Rb₂CdZrO₄ (I4̄, no. 82) was studied in r²SCAN, where its formation enthalpy equals -2.24 eV per atom.

Within r²SCAN+rVV10, ZrMoS2Te2 (P-6m2) is found to have a formation enthalpy of -0.99 eV per atom.

Within WC, ZrNiSi₄ (R3̄m, no. 166) (remark: doubtful: it includes the strain energy of another functional's geometry) is found to have a formation enthalpy of -0.46 eV per atom.

Within PET-OMAD-S (machine-learned potential), HfZrTa₂Se₈ (C2/m, no. 12) (remark: doubtful: it includes the strain energy of another functional's geometry) is found to have a formation enthalpy of -1.04 eV per atom.

Ta₃Nb₂Rh (P4/mmm, no. 123) was studied in AM05, where its formation enthalpy equals -0.19 eV per atom.

LiAl₂ (Fm3̄m, no. 225) was studied in PET-OMat-S (machine-learned potential), where its formation enthalpy equals 0.20 eV per atom.

Within LAK, Sr2Ca2Cd2As2SbP (Cm) (remark: doubtful: it includes the strain energy of another functional's geometry) is found to have a formation enthalpy of -0.99 eV per atom.

Cd3Sn2SeTe4 (I4mm) was studied in HSE, where its formation enthalpy equals -0.37 eV per atom.

Cs₄BiSb₃N₄ (Cm, no. 8) was studied in PET-OMAD-S (machine-learned potential), where its formation enthalpy equals -0.29 eV per atom.

Within RPA@r²SCAN, K₂AuH₅ (I4mm, no. 107) is found to have a formation enthalpy of -0.12 eV per atom.

NbSi (Pm-3m) was studied in r²SCAN+rVV10 (remark: doubtful: it includes the strain energy of another functional's geometry), where its formation enthalpy equals -0.15 eV per atom.

Within BLYP, NaClF (I4/mmm) is found to have a formation enthalpy of -1.83 eV per atom.

Within HSE, BeHg₃Se₂Te₂ (Cmm2, no. 35) (remark: doubtful: it includes the strain energy of another functional's geometry) is found to have a formation enthalpy of -0.35 eV per atom.

Within GGA-PBEsol, CsRbLiRhBr₆ (P3m1, no. 156) is found to have a formation enthalpy of -1.37 eV per atom.

La₃YC₈ (Immm, no. 71) was studied in vdW-DF2 (remark: doubtful: it includes the strain energy of another functional's geometry), where its formation enthalpy equals -0.52 eV per atom.

Within GGA-PBEsol, RbCsTl₂BrCl₃ (Pm, no. 6) is found to have a formation enthalpy of -1.45 eV per atom.

Within BEEF-vdW, BaLaRh2Ge2 (P4mm) is found to have a formation enthalpy of -0.73 eV per atom.

Ba₄Mg₄Cu₃Ag (I4mm, no. 107) was studied in PET-MAD-S 1.6 (machine-learned potential), where its formation enthalpy equals -0.09 eV per atom.

Within RPA@r²SCAN, Hf₂MoAg (P4/mmm, no. 123) is found to have a formation enthalpy of -0.06 eV per atom.

Within r²SCAN+D3(BJ)-ATM, TiSi₅C₆ (P3m1, no. 156) is found to have a formation enthalpy of -0.32 eV per atom.

SnGeSi (P3̄m1, no. 164) was studied in r²SCAN, where its formation enthalpy equals 0.10 eV per atom.

Within GGA-PBEsol, Mg₄N₂ClI (R3̄m, no. 166) is found to have a formation enthalpy of -1.02 eV per atom.

Within r²SCAN+rVV10, HfSi2 (P6222) is found to have a formation enthalpy of -0.49 eV per atom.

Mo2PtRh (I4/mmm) was studied in LDA, where its formation enthalpy equals -0.29 eV per atom.

MgAt2 (P42/nmc) was studied in r²SCAN+D3(BJ), where its formation enthalpy equals -1.18 eV per atom.

Within LDA, MnZn₆CoN₂ (I4/mmm, no. 139) (remark: doubtful: it includes the strain energy of another functional's geometry) is found to have a formation enthalpy of 0.15 eV per atom.

K₂Ag₂SeTe (P6̄m2, no. 187) was studied in r²SCAN, where its formation enthalpy equals -0.78 eV per atom.

Ba2IrZnN (P4/mmm) was studied in MS0, where its formation enthalpy equals -0.35 eV per atom.

pyrochlore Lu₂Hf₂O₇ (Fd3̄m, no. 227) was studied in r²SCAN, where its formation enthalpy equals -3.77 eV per atom.

NiAu₂F₈ (C2/m, no. 12) was studied in BEEF-vdW, where its formation enthalpy equals -1.30 eV per atom.

BaSrBiBr (R-3m) was studied in HSE, where its formation enthalpy equals -1.61 eV per atom.

CsLaSeTe (R3m, no. 160) was studied in r²SCAN, where its formation enthalpy equals -1.93 eV per atom.